Relaxed structures from a DFT study of Li on Ga's site next to interstitial H in GaN (P63mc)

They can include metastable forms and reference structures, such as a clean host or a free molecule. Learned potentials proposed many of the starting structures, and made any amorphous part.

A periodic cell (Ga149HLiN150, charge +1, net moment 2 μB), relaxed in DD-r2SCAN (18.4% exact exchange):
301
Lattice="15.8551 0 0 -7.9275 13.7309 0 0 0 15.4707" pbc="T T T"
Ga 6.354 1.838 0.002
Ga 9.5 1.838 0.002
Ga 3.223 1.866 0.019
Ga 12.63 1.866 0.019
Ga 4.757 4.586 0
Ga 7.927 4.581 0
Ga 11.096 4.586 0
Ga -3.17 7.32 0.001
Ga 3.168 7.32 0.001
Ga 6.341 7.32 0
Ga 9.512 7.32 0
Ga 7.927 10.048 0.004
Ga -4.753 10.054 0.004
Ga -1.584 10.066 0
Ga 1.582 10.066 0
Ga 4.751 10.054 0.004
Ga -6.344 12.75 0.034
Ga -3.163 12.814 0.003
Ga -0.001 12.814 0
Ga 3.162 12.814 0.003
Ga 6.343 12.75 0.034
H -0.001 1.973 1.07
N 3.172 1.834 1.948
N 6.342 1.833 1.944
N 9.511 1.833 1.944
N 12.682 1.834 1.948
N -1.586 4.578 1.949
N 1.584 4.578 1.949
N 4.754 4.577 1.945
N 7.927 4.578 1.943
N 11.099 4.577 1.945
N -3.174 7.325 1.945
N -0.001 7.323 1.944
N 3.173 7.325 1.945
N 6.342 7.324 1.944
N 9.512 7.324 1.944
N -4.758 10.069 1.945
N -1.587 10.07 1.943
N 1.585 10.07 1.943
N 4.757 10.069 1.945
N 7.927 10.071 1.947
N -3.173 12.817 1.945
N -0.001 12.817 1.943
N 3.172 12.817 1.945
N -6.345 12.812 1.957
N 6.343 12.812 1.957
N -0.001 1.837 2.072
Ga 1.619 0.9 2.605
Ga 4.766 0.915 2.585
Ga 7.927 0.915 2.58
Ga 11.088 0.915 2.585
Ga 14.234 0.9 2.605
Ga -0.001 3.716 2.621
Ga 3.169 3.672 2.587
Ga 6.342 3.665 2.579
Ga 9.512 3.665 2.579
Ga 12.684 3.672 2.587
Ga -1.589 6.414 2.577
Ga 1.587 6.414 2.577
Ga 4.756 6.41 2.58
Ga 7.927 6.408 2.579
Ga 11.097 6.41 2.58
Ga -3.169 9.153 2.58
Ga -0.001 9.153 2.577
Ga 3.168 9.153 2.58
Ga 6.34 9.15 2.582
Ga 9.513 9.15 2.582
Ga -4.747 11.892 2.589
Ga -1.583 11.898 2.579
Ga 1.582 11.898 2.579
Ga 4.746 11.892 2.589
Ga 7.927 11.891 2.602
N 1.586 0.915 4.535
N 4.755 0.917 4.525
N 7.927 0.916 4.522
N 11.099 0.917 4.525
N 14.267 0.915 4.535
N -0.001 3.668 4.55
N 3.169 3.662 4.529
N 6.342 3.663 4.522
N 9.512 3.663 4.522
N 12.684 3.662 4.529
N -1.587 6.409 4.523
N 1.585 6.409 4.523
N 4.756 6.409 4.523
N 7.927 6.409 4.523
N 11.098 6.409 4.523
N -3.172 9.156 4.523
N -0.001 9.155 4.521
N 3.17 9.156 4.523
N 6.341 9.155 4.524
N 9.512 9.155 4.524
N -4.758 11.901 4.528
N -1.586 11.901 4.522
N 1.585 11.901 4.522
N 4.756 11.901 4.528
N 7.927 11.901 4.537
Ga -0.001 1.834 5.171
Ga 3.174 1.834 5.167
Ga 6.344 1.833 5.157
Ga 9.51 1.833 5.157
Ga 12.679 1.834 5.167
Ga -1.591 4.585 5.169
Ga 1.589 4.585 5.169
Ga 4.759 4.58 5.157
Ga 7.927 4.579 5.157
Ga 11.095 4.58 5.157
Ga -3.172 7.325 5.156
Ga -0.001 7.325 5.155
Ga 3.171 7.325 5.156
Ga 6.342 7.322 5.158
Ga 9.512 7.322 5.158
Ga -4.756 10.067 5.159
Ga -1.585 10.07 5.157
Ga 1.584 10.07 5.157
Ga 4.755 10.067 5.159
Ga 7.927 10.064 5.161
Ga -6.34 12.814 5.17
Ga -3.168 12.815 5.158
Ga -0.001 12.816 5.157
Ga 3.167 12.815 5.158
Ga 6.339 12.814 5.17
N -0.001 1.831 7.114
N 3.17 1.831 7.11
N 6.342 1.832 7.1
N 9.511 1.832 7.1
N 12.684 1.831 7.11
N -1.586 4.579 7.111
N 1.585 4.579 7.111
N 4.758 4.579 7.1
N 7.927 4.578 7.1
N 11.096 4.579 7.1
N -3.172 7.324 7.1
N -0.001 7.325 7.099
N 3.171 7.324 7.1
N 6.342 7.324 7.101
N 9.512 7.324 7.101
N -4.757 10.069 7.102
N -1.586 10.07 7.101
N 1.585 10.07 7.101
N 4.756 10.069 7.102
N 7.927 10.067 7.103
N -6.342 12.817 7.112
N -3.17 12.815 7.101
N -0.001 12.816 7.1
N 3.169 12.815 7.101
N 6.34 12.817 7.112
Ga 1.585 0.917 7.743
Ga 4.761 0.914 7.731
Ga 7.927 0.915 7.733
Ga 11.092 0.914 7.731
Ga 14.268 0.917 7.743
Ga -0.001 3.665 7.741
Ga 3.174 3.667 7.733
Ga 6.343 3.663 7.734
Ga 9.511 3.663 7.734
Ga 12.679 3.667 7.733
Ga -1.586 6.414 7.735
Ga 1.585 6.414 7.735
Ga 4.756 6.41 7.734
Ga 7.927 6.408 7.734
Ga 11.098 6.41 7.734
Ga -3.17 9.154 7.734
Ga -0.001 9.155 7.734
Ga 3.169 9.154 7.734
Ga 6.34 9.152 7.735
Ga 9.513 9.152 7.735
Ga -4.751 11.897 7.732
Ga -1.584 11.899 7.734
Ga 1.583 11.899 7.734
Ga 4.75 11.897 7.732
Ga 7.927 11.895 7.731
N 1.584 0.918 9.7
N 4.762 0.913 9.676
N 7.927 0.915 9.678
N 11.091 0.913 9.676
N 14.27 0.918 9.7
N -0.001 3.661 9.691
N 3.174 3.667 9.675
N 6.342 3.663 9.679
N 9.512 3.663 9.679
N 12.679 3.667 9.675
N -1.586 6.412 9.678
N 1.584 6.412 9.678
N 4.756 6.41 9.679
N 7.927 6.408 9.679
N 11.098 6.41 9.679
N -3.17 9.154 9.679
N -0.001 9.154 9.679
N 3.169 9.154 9.679
N 6.34 9.154 9.68
N 9.513 9.154 9.68
N -4.752 11.897 9.677
N -1.585 11.899 9.679
N 1.584 11.899 9.679
N 4.75 11.897 9.677
N 7.927 11.894 9.676
Ga -0.001 1.841 10.319
Ga 3.188 1.84 10.29
Ga 6.346 1.833 10.309
Ga 9.508 1.833 10.309
Ga 12.666 1.84 10.29
Ga -1.592 4.585 10.306
Ga 1.591 4.585 10.306
Ga 4.76 4.581 10.312
Ga 7.927 4.579 10.312
Ga 11.093 4.581 10.312
Ga -3.172 7.324 10.312
Ga -0.001 7.325 10.315
Ga 3.17 7.324 10.312
Ga 6.341 7.322 10.312
Ga 9.512 7.322 10.312
Ga -4.755 10.064 10.31
Ga -1.585 10.068 10.312
Ga 1.584 10.068 10.312
Ga 4.753 10.064 10.31
Ga 7.927 10.061 10.311
Ga -6.34 12.8 10.29
Ga -3.167 12.814 10.31
Ga -0.001 12.815 10.311
Ga 3.166 12.814 10.31
Ga 6.338 12.8 10.29
N 3.193 1.841 12.239
N 12.661 1.841 12.239
N -1.599 4.586 12.245
N 1.597 4.586 12.245
N -6.339 12.793 12.243
N 6.338 12.794 12.243
N -0.001 1.832 12.319
N 6.346 1.834 12.255
N 9.508 1.834 12.255
N 4.759 4.579 12.257
N 7.927 4.578 12.257
N 11.095 4.579 12.257
N -3.174 7.325 12.257
N -0.001 7.321 12.26
N 3.172 7.325 12.257
N 6.342 7.323 12.257
N 9.512 7.323 12.257
N -4.756 10.065 12.257
N -1.586 10.069 12.258
N 1.584 10.069 12.258
N 4.755 10.065 12.257
N 7.927 10.067 12.259
N -3.171 12.816 12.258
N -0.001 12.816 12.257
N 3.17 12.816 12.258
Ga 1.631 0.895 12.775
Ga 14.223 0.895 12.775
Ga 4.772 0.915 12.885
Ga 7.927 0.915 12.888
Ga 11.082 0.915 12.885
Ga -0.001 3.734 12.899
Ga 3.174 3.672 12.89
Ga 6.343 3.665 12.891
Ga 9.51 3.665 12.891
Ga 12.679 3.672 12.89
Ga -1.59 6.415 12.897
Ga 1.589 6.415 12.897
Ga 4.757 6.41 12.89
Ga 7.927 6.408 12.89
Ga 11.097 6.41 12.89
Ga 6.34 9.149 12.89
Ga 9.514 9.149 12.89
Ga -3.169 9.152 12.89
Ga -0.001 9.152 12.892
Ga 3.167 9.152 12.89
Ga -4.746 11.888 12.885
Ga -1.583 11.897 12.89
Ga 1.581 11.897 12.89
Ga 4.745 11.888 12.885
Ga 7.927 11.889 12.886
Li 0 1.799 14.553
N 1.771 0.802 14.752
N 14.082 0.802 14.752
N 4.769 0.913 14.833
N 7.927 0.914 14.834
N 11.085 0.913 14.833
N -0.001 3.683 14.814
N 3.171 3.666 14.835
N 6.341 3.664 14.837
N 9.513 3.664 14.837
N 12.683 3.666 14.835
N -1.592 6.407 14.84
N 1.59 6.407 14.84
N 4.757 6.411 14.835
N 7.927 6.41 14.835
N 11.097 6.411 14.835
N -3.17 9.154 14.835
N -0.001 9.152 14.836
N 3.169 9.154 14.835
N 6.34 9.153 14.836
N 9.514 9.153 14.836
N -4.751 11.896 14.834
N -1.586 11.899 14.836
N 1.584 11.899 14.836
N 4.75 11.896 14.834
N 7.927 11.891 14.837
Ga -1.557 4.558 15.466
Ga 1.556 4.558 15.467
Ga -0.001 7.317 15.468

A periodic cell (Ga149HLiN150, net moment 1 μB), relaxed in DD-r2SCAN (18.4% exact exchange):
301
Lattice="15.8551 0 0 -7.9275 13.7309 0 0 0 15.4707" pbc="T T T"
Ga 6.338 1.832 -0.001
Ga 9.501 1.837 0.001
Ga 12.639 1.875 0.022
Ga 7.921 4.578 -0.001
Ga 11.093 4.588 0
Ga -3.174 7.328 0
Ga 3.169 7.32 -0.001
Ga 6.34 7.318 -0.001
Ga 9.51 7.322 0
Ga -4.754 10.065 0
Ga 1.584 10.068 -0.001
Ga 4.756 10.056 0.001
Ga 7.934 10.06 0
Ga -0.002 12.816 -0.001
Ga 3.169 12.815 0.002
Ga 6.357 12.755 0.022
H 0.07 1.871 1.094
N 3.171 1.829 1.945
N 6.345 1.832 1.945
N 9.513 1.833 1.945
N -1.59 4.582 1.949
N 1.584 4.578 1.945
N 4.753 4.576 1.944
N 7.926 4.577 1.945
N 11.097 4.578 1.946
N -3.176 7.326 1.947
N -0.001 7.324 1.943
N 3.173 7.325 1.945
N 6.341 7.322 1.945
N 9.51 7.322 1.945
N -4.757 10.065 1.947
N -1.585 10.07 1.944
N 1.587 10.071 1.944
N 4.757 10.069 1.945
N 7.927 10.069 1.946
N -6.34 12.81 1.949
N -3.171 12.815 1.943
N 0.002 12.817 1.944
N 3.174 12.818 1.946
N 12.682 1.836 1.952
N 6.345 12.812 1.952
N 0.001 1.832 2.099
Ga 1.626 0.89 2.606
Ga 4.758 0.917 2.572
Ga 7.925 0.916 2.578
Ga 11.09 0.916 2.584
Ga 14.237 0.897 2.605
Ga -0.002 3.71 2.605
Ga 3.166 3.659 2.574
Ga 6.339 3.662 2.576
Ga 9.511 3.665 2.579
Ga 12.685 3.674 2.587
Ga -1.589 6.415 2.576
Ga 1.587 6.41 2.572
Ga 4.755 6.405 2.576
Ga 7.926 6.407 2.578
Ga 11.097 6.41 2.579
Ga -3.17 9.155 2.579
Ga 0 9.154 2.575
Ga 3.17 9.153 2.578
Ga 6.343 9.151 2.579
Ga 9.514 9.152 2.579
Ga -4.753 11.894 2.576
Ga -1.586 11.901 2.575
Ga 1.584 11.9 2.578
Ga 4.752 11.894 2.584
Ga 7.938 11.896 2.587
N 1.59 0.911 4.542
N 4.757 0.916 4.521
N 7.928 0.915 4.523
N 11.099 0.917 4.526
N 14.266 0.914 4.537
N -0.002 3.668 4.542
N 3.169 3.661 4.524
N 6.342 3.662 4.522
N 9.512 3.662 4.523
N 12.684 3.662 4.53
N -1.587 6.41 4.523
N 1.586 6.409 4.521
N 4.756 6.408 4.522
N 7.927 6.408 4.523
N 11.097 6.409 4.524
N -3.17 9.155 4.523
N 0.001 9.156 4.521
N 3.171 9.155 4.523
N 6.341 9.153 4.523
N 9.513 9.153 4.524
N -4.756 11.899 4.523
N -1.584 11.901 4.521
N 1.586 11.901 4.522
N 4.757 11.901 4.526
N 7.928 11.9 4.53
Ga 0.002 1.833 5.165
Ga 3.176 1.833 5.163
Ga 6.342 1.831 5.154
Ga 9.51 1.832 5.157
Ga 12.681 1.833 5.167
Ga -1.588 4.583 5.166
Ga 1.589 4.581 5.163
Ga 4.756 4.577 5.154
Ga 7.925 4.577 5.156
Ga 11.095 4.579 5.158
Ga -3.172 7.325 5.156
Ga 0 7.325 5.154
Ga 3.171 7.323 5.154
Ga 6.341 7.322 5.156
Ga 9.512 7.323 5.157
Ga -4.756 10.068 5.156
Ga -1.585 10.07 5.155
Ga 1.585 10.07 5.156
Ga 4.756 10.067 5.157
Ga 7.928 10.066 5.158
Ga -6.338 12.811 5.166
Ga -3.17 12.816 5.154
Ga -0.001 12.816 5.156
Ga 3.169 12.815 5.158
Ga 6.342 12.812 5.167
N 0 1.831 7.107
N 3.172 1.831 7.106
N 6.343 1.831 7.099
N 9.512 1.832 7.101
N 12.684 1.831 7.11
N -1.586 4.579 7.108
N 1.585 4.578 7.106
N 4.757 4.578 7.098
N 7.926 4.577 7.101
N 11.096 4.578 7.101
N -3.172 7.324 7.1
N 0 7.325 7.098
N 3.171 7.324 7.099
N 6.341 7.323 7.101
N 9.512 7.323 7.101
N -4.757 10.068 7.1
N -1.585 10.07 7.1
N 1.585 10.07 7.101
N 4.756 10.069 7.101
N 7.927 10.067 7.101
N -6.341 12.815 7.108
N -3.17 12.815 7.098
N 0 12.816 7.101
N 3.17 12.815 7.101
N 6.342 12.816 7.11
Ga 1.586 0.916 7.74
Ga 4.759 0.914 7.734
Ga 7.926 0.916 7.734
Ga 11.095 0.914 7.734
Ga 14.272 0.917 7.744
Ga 0.001 3.662 7.74
Ga 3.173 3.663 7.734
Ga 6.341 3.662 7.734
Ga 9.511 3.663 7.735
Ga 12.681 3.666 7.733
Ga -1.585 6.413 7.734
Ga 1.585 6.411 7.734
Ga 4.756 6.407 7.734
Ga 7.926 6.408 7.735
Ga 11.098 6.409 7.735
Ga -3.171 9.155 7.734
Ga 0 9.155 7.735
Ga 3.17 9.153 7.734
Ga 6.342 9.152 7.735
Ga 9.514 9.153 7.735
Ga -4.752 11.898 7.734
Ga -1.586 11.9 7.735
Ga 1.584 11.9 7.735
Ga 4.753 11.898 7.734
Ga 7.929 11.896 7.733
N 1.584 0.916 9.686
N 4.76 0.913 9.675
N 7.927 0.915 9.679
N 11.094 0.914 9.677
N 14.273 0.918 9.695
N 0 3.661 9.686
N 3.173 3.663 9.674
N 6.341 3.661 9.679
N 9.511 3.662 9.68
N 12.679 3.666 9.674
N -1.586 6.413 9.675
N 1.585 6.412 9.675
N 4.755 6.408 9.679
N 7.926 6.408 9.679
N 11.098 6.409 9.679
N -3.171 9.155 9.678
N 0 9.155 9.679
N 3.17 9.154 9.679
N 6.341 9.153 9.68
N 9.513 9.153 9.679
N -4.752 11.898 9.675
N -1.585 11.9 9.679
N 1.585 11.9 9.68
N 4.752 11.898 9.677
N 7.929 11.894 9.674
Ga 0.009 1.837 10.333
Ga 3.178 1.833 10.307
Ga 6.341 1.831 10.314
Ga 9.509 1.832 10.312
Ga 12.674 1.838 10.296
Ga -1.59 4.584 10.305
Ga 1.591 4.582 10.307
Ga 4.756 4.577 10.315
Ga 7.925 4.577 10.314
Ga 11.095 4.58 10.313
Ga -3.171 7.325 10.313
Ga 0 7.324 10.316
Ga 3.17 7.323 10.314
Ga 6.34 7.321 10.314
Ga 9.512 7.323 10.313
Ga -4.755 10.069 10.313
Ga -1.586 10.07 10.314
Ga 1.584 10.069 10.314
Ga 4.755 10.066 10.312
Ga 7.928 10.065 10.313
Ga -6.339 12.809 10.305
Ga -3.171 12.816 10.316
Ga -0.001 12.816 10.314
Ga 3.169 12.815 10.313
Ga 6.343 12.804 10.296
N 3.185 1.836 12.241
N 12.669 1.84 12.242
N -1.603 4.591 12.239
N 1.596 4.588 12.241
N -6.339 12.795 12.239
N 6.341 12.798 12.242
N 0.008 1.836 12.304
N 6.344 1.832 12.257
N 9.51 1.833 12.258
N 4.756 4.577 12.258
N 7.925 4.577 12.258
N 11.094 4.579 12.258
N -3.175 7.326 12.256
N -0.001 7.323 12.259
N 3.172 7.326 12.257
N 6.34 7.322 12.258
N 9.51 7.322 12.257
N -4.756 10.065 12.256
N -1.586 10.07 12.258
N 1.586 10.07 12.258
N 4.756 10.067 12.258
N 7.926 10.065 12.258
N -3.172 12.816 12.259
N 0.001 12.816 12.258
N 3.172 12.817 12.259
Ga 14.251 0.905 12.792
Ga 1.636 0.883 12.897
Ga 4.759 0.917 12.898
Ga 7.925 0.916 12.892
Ga 11.091 0.917 12.887
Ga -0.003 3.722 12.897
Ga 3.167 3.66 12.894
Ga 6.339 3.662 12.893
Ga 9.51 3.664 12.892
Ga 12.683 3.672 12.889
Ga -1.591 6.414 12.897
Ga 1.588 6.41 12.898
Ga 4.755 6.406 12.893
Ga 7.926 6.407 12.891
Ga 11.097 6.411 12.891
Ga -3.171 9.154 12.893
Ga -0.001 9.153 12.893
Ga 3.17 9.152 12.892
Ga 6.342 9.15 12.892
Ga 9.514 9.152 12.891
Ga -4.754 11.893 12.897
Ga -1.587 11.9 12.893
Ga 1.583 11.899 12.892
Ga 4.754 11.893 12.887
Ga 7.935 11.895 12.889
Li 0.048 1.859 14.676
N 14.073 0.802 14.751
N 1.641 0.861 14.8
N 4.767 0.918 14.839
N 7.929 0.916 14.836
N 11.091 0.916 14.836
N -0.02 3.738 14.8
N 3.165 3.659 14.836
N 6.34 3.663 14.837
N 9.51 3.665 14.838
N 12.677 3.674 14.836
N -1.6 6.425 14.839
N 1.592 6.416 14.839
N 4.756 6.406 14.837
N 7.926 6.407 14.836
N 11.094 6.412 14.836
N 9.514 9.149 14.836
N -3.171 9.155 14.837
N 0.001 9.157 14.837
N 3.172 9.156 14.836
N 6.343 9.151 14.838
N -4.749 11.88 14.839
N -1.583 11.9 14.837
N 1.588 11.902 14.837
N 4.753 11.894 14.836
N 7.934 11.889 14.836
Ga 3.135 1.814 15.456
Ga -1.564 4.577 15.462
Ga 1.553 4.555 15.456
Ga 4.744 4.57 15.468
Ga -0.001 7.319 15.464
Ga -1.586 10.069 15.469
Ga -6.332 12.835 15.462
Ga -3.176 12.818 15.464

A periodic cell (Ga149HLiN150, charge -1), relaxed in DD-r2SCAN (18.4% exact exchange):
301
Lattice="15.8551 0 0 -7.9275 13.7309 0 0 0 15.4707" pbc="T T T"
Ga 7.927 4.578 -0.001
Ga 6.342 7.323 -0.001
Ga 9.512 7.323 -0.001
H -0.001 1.831 1.114
N 3.175 1.832 1.945
N 6.345 1.833 1.946
N 9.509 1.833 1.946
N 12.679 1.832 1.945
N -1.589 4.58 1.945
N 1.587 4.58 1.945
N 4.756 4.577 1.945
N 7.927 4.578 1.945
N 11.097 4.577 1.945
N -3.176 7.325 1.946
N -0.001 7.323 1.943
N 3.174 7.325 1.946
N 6.343 7.323 1.945
N 9.511 7.323 1.945
N -4.757 10.065 1.946
N -1.587 10.069 1.944
N 1.585 10.069 1.944
N 4.756 10.065 1.946
N 7.927 10.069 1.945
N -6.341 12.812 1.945
N -3.171 12.816 1.943
N -0.001 12.816 1.944
N 3.17 12.815 1.943
N 6.34 12.812 1.945
N -0.001 1.831 2.12
Ga 1.624 0.893 2.598
Ga 4.758 0.918 2.571
Ga 7.927 0.916 2.577
Ga 11.095 0.918 2.571
Ga 14.229 0.893 2.598
Ga -0.001 3.707 2.598
Ga 3.168 3.66 2.572
Ga 6.341 3.663 2.576
Ga 9.513 3.663 2.576
Ga 12.686 3.66 2.572
Ga -1.589 6.409 2.571
Ga 1.588 6.409 2.571
Ga 4.756 6.407 2.576
Ga 7.927 6.408 2.577
Ga 11.097 6.407 2.576
Ga -3.172 9.154 2.577
Ga -0.001 9.153 2.573
Ga 3.171 9.154 2.577
Ga 6.342 9.154 2.576
Ga 9.511 9.154 2.576
Ga -4.758 11.897 2.571
Ga -1.587 11.901 2.573
Ga 1.586 11.901 2.573
Ga 4.757 11.897 2.571
Ga 7.927 11.903 2.572
N 1.591 0.912 4.539
N 4.758 0.916 4.521
N 7.927 0.915 4.523
N 11.096 0.915 4.521
N 14.262 0.912 4.539
N -0.001 3.669 4.539
N 3.17 3.662 4.524
N 6.342 3.662 4.523
N 9.512 3.662 4.523
N 12.683 3.662 4.524
N -1.587 6.409 4.521
N 1.586 6.409 4.521
N 4.757 6.408 4.523
N 7.927 6.408 4.524
N 11.097 6.408 4.523
N -3.171 9.154 4.523
N -0.001 9.155 4.521
N 3.17 9.154 4.523
N 6.341 9.153 4.523
N 9.512 9.153 4.523
N -4.756 11.899 4.521
N -1.586 11.9 4.521
N 1.584 11.9 4.521
N 4.755 11.899 4.521
N 7.927 11.9 4.524
Ga -0.001 1.831 5.158
Ga 3.174 1.832 5.161
Ga 6.342 1.831 5.154
Ga 9.512 1.831 5.154
Ga 12.679 1.832 5.161
Ga -1.589 4.58 5.161
Ga 1.588 4.58 5.161
Ga 4.756 4.577 5.154
Ga 7.927 4.577 5.156
Ga 11.098 4.577 5.154
Ga -3.172 7.324 5.154
Ga -0.001 7.323 5.152
Ga 3.17 7.324 5.154
Ga 6.341 7.323 5.156
Ga 9.512 7.323 5.156
Ga -4.757 10.069 5.154
Ga -1.586 10.07 5.155
Ga 1.584 10.07 5.155
Ga 4.755 10.069 5.154
Ga 7.927 10.07 5.154
Ga -6.342 12.811 5.161
Ga -3.172 12.816 5.152
Ga -0.001 12.815 5.155
Ga 3.17 12.816 5.152
Ga 6.34 12.811 5.161
N -0.001 1.831 7.101
N 3.172 1.831 7.104
N 6.342 1.831 7.099
N 9.512 1.831 7.099
N 12.682 1.831 7.104
N -1.587 4.578 7.104
N 1.586 4.578 7.104
N 4.758 4.578 7.098
N 7.927 4.577 7.101
N 11.096 4.578 7.098
N -3.172 7.324 7.099
N -0.001 7.325 7.098
N 3.171 7.324 7.099
N 6.342 7.323 7.101
N 9.512 7.323 7.101
N -4.757 10.069 7.099
N -1.586 10.07 7.1
N 1.585 10.07 7.1
N 4.756 10.069 7.099
N 7.927 10.067 7.099
N -6.342 12.814 7.104
N -3.17 12.815 7.098
N -0.001 12.815 7.1
N 3.169 12.815 7.098
N 6.341 12.814 7.104
Ga 1.583 0.916 7.739
Ga 4.757 0.914 7.734
Ga 7.927 0.916 7.735
Ga 11.096 0.914 7.734
Ga 14.271 0.916 7.739
Ga -0.001 3.66 7.739
Ga 3.172 3.663 7.734
Ga 6.341 3.662 7.735
Ga 9.513 3.662 7.735
Ga 12.682 3.663 7.734
Ga -1.586 6.41 7.734
Ga 1.584 6.41 7.734
Ga 4.756 6.408 7.735
Ga 7.927 6.408 7.736
Ga 11.098 6.408 7.735
Ga -3.172 9.154 7.735
Ga -0.001 9.154 7.736
Ga 3.17 9.154 7.735
Ga 6.341 9.154 7.735
Ga 9.512 9.154 7.735
Ga -4.755 11.9 7.734
Ga -1.586 11.9 7.736
Ga 1.585 11.9 7.736
Ga 4.754 11.9 7.734
Ga 7.927 11.898 7.734
N 1.583 0.917 9.68
N 4.759 0.913 9.675
N 7.927 0.915 9.678
N 11.095 0.913 9.675
N 14.271 0.917 9.68
N -0.001 3.659 9.68
N 3.174 3.664 9.672
N 6.342 3.662 9.678
N 9.512 3.662 9.678
N 12.68 3.664 9.672
N -1.586 6.411 9.675
N 1.585 6.411 9.675
N 4.756 6.408 9.678
N 7.927 6.408 9.679
N 11.098 6.408 9.678
N -3.171 9.154 9.678
N -0.001 9.154 9.68
N 3.17 9.154 9.678
N 6.341 9.154 9.678
N 9.513 9.154 9.678
N -4.754 11.899 9.675
N -1.586 11.9 9.68
N 1.585 11.9 9.68
N 4.753 11.899 9.675
N 7.927 11.897 9.672
Ga -0.001 1.831 10.342
Ga 3.172 1.832 10.31
Ga 6.341 1.83 10.315
Ga 9.513 1.83 10.315
Ga 12.682 1.832 10.31
Ga -1.588 4.578 10.31
Ga 1.587 4.578 10.31
Ga 4.755 4.577 10.316
Ga 7.927 4.576 10.315
Ga 11.099 4.577 10.316
Ga -3.171 7.323 10.315
Ga -0.001 7.322 10.317
Ga 3.169 7.323 10.315
Ga 6.341 7.324 10.315
Ga 9.513 7.324 10.315
Ga -4.757 10.07 10.315
Ga -1.586 10.069 10.315
Ga 1.585 10.069 10.315
Ga 4.756 10.07 10.315
Ga 7.927 10.07 10.316
Ga -6.343 12.813 10.31
Ga -3.173 12.816 10.317
Ga -0.001 12.816 10.315
Ga 3.172 12.816 10.317
Ga 6.342 12.813 10.31
N 3.184 1.837 12.24
N 12.67 1.837 12.24
N -1.598 4.586 12.24
N 1.597 4.586 12.24
N -6.341 12.801 12.24
N 6.34 12.801 12.24
N -0.001 1.831 12.285
N 6.344 1.832 12.257
N 9.51 1.832 12.257
N 4.759 4.579 12.257
N 7.927 4.578 12.258
N 11.095 4.579 12.257
N -3.174 7.325 12.257
N -0.001 7.322 12.259
N 3.172 7.325 12.257
N 6.342 7.323 12.258
N 9.512 7.323 12.258
N -4.756 10.067 12.257
N -1.586 10.069 12.259
N 1.585 10.069 12.259
N 4.755 10.067 12.257
N 7.927 10.066 12.257
N -3.172 12.816 12.259
N -0.001 12.816 12.259
N 3.171 12.816 12.259
Ga 1.613 0.899 12.904
Ga 4.754 0.919 12.9
Ga 7.927 0.917 12.894
Ga 11.099 0.919 12.9
Ga 14.241 0.899 12.904
Ga -0.001 3.694 12.904
Ga 3.167 3.66 12.894
Ga 6.34 3.662 12.894
Ga 9.513 3.662 12.894
Ga 12.687 3.66 12.894
Ga -1.589 6.405 12.9
Ga 1.587 6.405 12.9
Ga 4.755 6.407 12.894
Ga 7.927 6.408 12.892
Ga 11.098 6.407 12.894
Ga -3.173 9.153 12.894
Ga -0.001 9.152 12.895
Ga 3.171 9.153 12.894
Ga 6.342 9.155 12.894
Ga 9.512 9.155 12.894
Ga -4.761 11.9 12.9
Ga -1.588 11.901 12.895
Ga 1.587 11.901 12.895
Ga 4.76 11.9 12.9
Ga 7.927 11.904 12.894
N 1.663 0.87 14.798
N 4.775 0.92 14.84
N 7.927 0.917 14.838
N 11.079 0.92 14.84
N 14.191 0.87 14.798
Li -0.001 1.831 14.78
N 3.175 3.664 14.835
N 6.344 3.665 14.838
N 9.51 3.665 14.838
N 12.679 3.664 14.835
N -0.001 3.752 14.798
N -1.599 6.422 14.84
N 1.598 6.422 14.84
N 4.76 6.408 14.838
N 7.927 6.408 14.837
N 11.094 6.408 14.838
N -3.173 9.153 14.838
N -0.001 9.155 14.838
N 3.171 9.153 14.838
N 6.343 9.15 14.838
N 9.511 9.15 14.838
N -4.751 11.882 14.84
N -1.585 11.9 14.838
N 1.584 11.9 14.838
N 4.75 11.882 14.84
N 7.927 11.895 14.835
Ga 3.141 1.817 15.452
Ga 6.342 1.832 15.469
Ga 9.511 1.832 15.469
Ga 12.713 1.817 15.452
Ga -1.56 4.558 15.452
Ga 1.559 4.558 15.452
Ga 4.749 4.573 15.467
Ga 11.105 4.573 15.467
Ga -3.173 7.323 15.469
Ga -0.001 7.315 15.462
Ga 3.172 7.323 15.469
Ga -4.758 10.068 15.469
Ga -1.587 10.069 15.467
Ga 1.586 10.069 15.467
Ga 4.756 10.068 15.469
Ga 7.927 10.077 15.467
Ga -6.346 12.848 15.452
Ga -3.179 12.82 15.462
Ga -0.001 12.817 15.467
Ga 3.178 12.82 15.462
Ga 6.344 12.848 15.452
